DFT results

initially bare Ge(100), with buckled dimers (p(2×2)), after adsorbing 6.3 Cl per nm², 1.28 nm² cell / r²SCAN+rVV10 (remark: from a provisional projection) / mean Cl-Ge ICOHP (added Cl bonded to 1 Ge): -6.59 eV / mean Cl-Ge bond order ICOBI (added Cl bonded to 1 Ge): 0.92